DFT results

DFT (r2SCAN) run on CoMnS4 (space group P2_1/c) finished: energy of formation = -0.51 eV/atom